Within PBE, NaNbS₂ in P6₃/mmc, no. 194 (under biaxial strain of +1.5% in the (10-10) plane) is found to have a mh* (harmonic average over directions) of 0.672 m₀, an energy relative to the unstrained structure of 3.583 meV atom⁻¹ and a ⟨σ∥⟩ (tension positive) of 2.306 GPa.
ordered Sn₀.₅Si₀.₅O₂ in Cmmm, no. 65 (3 GPa) was studied in r2SCAN, where its mh* (harmonic average over directions) equals 1.355 m₀.
KGaF₄ in I-4m2, no. 119 was studied in PBE, where its mh* (harmonic average over directions) equals 4.017 m₀.
Within PBE, Cu₂CdTiTe₄ in I-42m, no. 121 (+1% uniaxial deformation along [110]) (remark: doubtful: the gap is so narrow that the bands may be inverted) is found to have a mh* (harmonic average over directions) of 0.475 m₀.
Within BLYP, RbLiSr2Cl6 in P4/mmm (at 3 GPa) (remark: doubtful) is found to have a mh* (harmonic average over directions) of 2.485 m₀.
Within PBEsol, Rb2K3Cl5 in C2/m (-1% biaxial strain in the (001) plane) (remark: doubtful) is found to have a mh* (harmonic average over directions) of 1.312 m₀.
Within rev-vdW-DF2, Sc₂GeSb₂S₇ in P-3m1, no. 164 is found to have a mh* (harmonic average over directions) of 0.736 m₀.
monoclinic InSe in C2/m (+1.2% biaxial strain in the (001) plane) was studied in PBE+D3(BJ), where its mh* (harmonic average over directions) equals 0.217 m₀, its energy relative to the unstrained structure equals 1.557 meV atom⁻¹ and its ⟨σ∥⟩ (tension positive) equals 0.802 GPa. As measured, unstrained InSe (γ, R3m) has a hole mass of 0.73 m_e (in the basal plane, photoluminescence).